With DFT (PBEsol), we obtain for Ni at the coincidence interface of Mo(110) with N-terminated wurtzite AlN(000-1) (one solute atom per 0.84 nm², matched at 6:5 surface cells, rotated by 19.5°, AlN strained by 1.4% and -0.6%) (remark: the same calculation in r2SCAN missed its lab check; an idealized interface, with no sites tried inside the AlN; includes a transfer of charge that parted faces wouldn't have) a free-surface minus interface segregation energy per solute atom (Rice-Wang, negative = embrittling), with the solute on the AlN fracture surface of -0.74 eV.
With RPBE, we obtain for Si at the Σ7 [-111] symmetric tilt boundary with a (321) boundary plane in bcc W (0.94 nm² per solute atom) (remark: only its sign in r2SCAN was checked against measurements) a Rice-Wang change in cleavage work per impurity atom (negative when embrittling), impurity left in place on cleavage of -0.21 eV.
With DFT (PBEsol), we obtain for P-segregated Ir(111)/wz-AlN(000-1) coincidence interface, N-terminated (area per solute 0.77 nm², supercell with 4:3 surface cells, rotation angle 30°, in-plane strains in AlN of 1% and 1%) (remark: the same calculation in r2SCAN missed its lab check; an idealized interface, with no sites tried inside the AlN; the fracture surfaces are metastable) a change in Griffith work of interfacial separation per solute atom (Rice-Wang, negative if embrittling), solute on the iridium fracture surface of -1.54 eV.
With r2SCAN meta-GGA, we obtain for As in place of Si at the coincidence-lattice heterointerface of C54 TiSi2(001) and N-terminated TiN(111) (one solute in every 1.38 nm², 7:19 surface cells coincident, 4.2° twist, TiN lattice strained by -3.1% and -3.6%, axes ordered from a (shortest) to c (longest)) (remark: this method missed its lab check; an idealized interface, with no sites tried inside the TiN; the host has moments that may be an artifact; the conductor would break within itself first; the fracture surfaces are metastable) a free-surface minus interface segregation energy per solute atom (Rice-Wang, negative = embrittling), with the solute on the TiSi2 fracture surface of -1.24 eV and a change in Griffith work of interfacial separation due to the solute, per unit area, solute on the TiSi2 free surface after cleavage of -0.14 J/m^2.